Task: estimate the HISS result for Ti2WIn (P4/mmm, tetragonal).
Answer: density of states within about 0.2 eV of the Fermi level 0.398 states/eV per atom and mean Fermi velocity 4.912 10⁵ m/s

Q: What does revTPSS give for HfGaAl2 (P4/mmm, tetragonal)?
A: The density of states within about 0.2 eV of the Fermi level is 0.445 states/eV per atom.

Q: What does r2SCAN meta-GGA give for NaRhTe2 (R-3m, rhombohedral) (remark: doubtful)?
A: The mean electron mass is 0.41 m_e.

Task: estimate the r2SCAN+D3(BJ) result for AsSeI (P21/m, monoclinic).
Answer: mean distance from the I site to its 3 nearest neighbours 3.068 Å

Task: estimate the DFT (PBEsol) result for MoVS2Se2 (P-6m2, hexagonal).
Answer: net moment 0.13 μB/atom

Q: What does HSE06 hybrid DFT give for Be2SnZn2S5 (Imm2, orthorhombic)?
A: The theoretical band gap is 0.75 eV.

Q: What does HISS+SOC give for SnSiC (Cm, monoclinic)?
A: The volume is 16.3 Å³/atom.

Q: What does DFT-LDA give for MnCdZnO3 (P-3m1, trigonal) (on the lattice of MgCdZnO3)?
A: The net moment is 0.82 μB/atom.